amorphous SiO$_{2}$ with 4.1 OH/nm², reaction O-H* + Ru(tmm)(CO)3 → O-Ru(CO)3(tmm·H)* (Ru(tmm)(CO)3 = tricarbonyl(trimethylenemethane)ruthenium) at a full inhibitor layer of 1,3-dimethylimidazol-2-ylidene (bound by IMe + H* → C5H9N2*; 0.7 per nm²), simulation cell cross-section 1.45 nm² by r2SCAN+rVV10 (remark: one patch of a glass that a learned potential made; the slab has a lower form) -> TS bond length of the reacting H–C pair 1.64 Å, TS bond length of the reacting Ru–O pair 2.38 Å, TS bond length of the reacting O–H pair 1.08 Å, TS bond length of the reacting Ru–C pair 3.32 Å